DFT results

HSE06 predicts that calcium incorporated on the hafnium sublattice next to carbon incorporated on the oxygen sublattice in m-HfO2 (charge -1, spin 1/2, on the O site with 3 Hf at a mean 2.08 Å, about C1 symmetry, nucleus: Hf with 6 O at 2.03 to 2.28 Å and 1 C at 2.22 Å, 2.22 Å from the atom with the most spin) (remark: the isotropic part lacks core polarization) has a ¹⁷⁷Hf principal hyperfine coupling constant (smallest in magnitude) of -17.3 MHz, an intermediate-magnitude principal value of the ¹⁷⁷Hf hyperfine tensor of -20.7 MHz and a ¹⁷⁷Hf principal hyperfine coupling constant (largest in magnitude) of -22.0 MHz.